DFT results

Compound; Case; Functional; Remark; Initial-state Zn 1s core-level binding energy shift relative to the Zn average in the defect-free film [eV]; Initial-state ΔBE(Zn 1s) vs. the same atom without the defect [eV]
amorphous InGaZnO4 quenched at 270 K/ps; "Zn atom (with a share of the trapped electrons; neighbours O at 1.85, 2.08 and 2.13 Å; nearest metal In at 2.53 Å; 4.87 Å from the defect) at interstitial H (charge -1; as a hydroxyl; nearest metals Zn at 2.1 Å, Ga at 2.3 Å, Ga at 2.5 Å, In at 2.9 Å and In at 3.2 Å)"; r²SCAN; "not checked against measurements; a learned potential made the glass; metals trap two of the electrons, and in HSE06 such forms are almost never as stable as charge +1; includes a lasting rearrangement of the glass; without the cell's charged background, about 0.2 eV higher per unit of positive charge; with the core hole its sign may differ"; 1.11; 0.81